1. a-SiO$_2$ surface at a coverage of 4.1 OH/nm², band of the Si-O stretch of OH bonded to Hf and Si (one mode per cell) at the reacting site before the step O-H* + O-HfCl3* → (O)2HfCl2* + HCl (earlier: HfCl4 binds at O-H and loses Cl as HCl), cell covering 1.5 square nanometres: r²SCAN+rVV10 (remark: one small patch, and a learned potential made the glass) mean length of the stretching bonds 1.675 Å, Cartesian force constant between the bond's two atoms (along the bond) 18.6 eV/Å², share of the named motion in the band 47 %
2. layered hexagonal (held flat) GaN with Mg on 25% of the cation sites and Hf on 25% of the cation sites, stress-free, one quasi-random Ga24Mg12Hf12N48 cell: HSE06 on r²SCAN+rVV10 geometries (remark: this method missed its lab check) theoretical band gap (counting any defect levels) 2.61 eV